{"compound": "Pt5TiP", "space_group": "P4/mmm, tetragonal", "system": "+1.5% shear strain between [110] and [001]", "method": "MACE-MPA-0 (machine-learned potential)", "lowest q = 0 optical phonon frequency ν_opt (minus sign if imaginary) [1/cm]": 71.12}